Computed values

crystal  space group  method  result
TiIn2KCl6  R3  BLYP  N(E) within ~0.2 eV of E_F 0.710 states/eV per atom; electron spin polarization in an energy window around E_F 100 %; largest local spin magnetic moment μ_spin 0.953 μB
Hf3Y4  I4/mmm  PET-OMat-S (machine-learned potential)  second-order elastic constant C44 30.14 GPa; ν_H 0.312; polycrystalline P-wave velocity 3.244 km s⁻¹; transverse acoustic velocity v_T in polycrystalline form 1.695 km s⁻¹; Θ_D (elastic) 187.0 K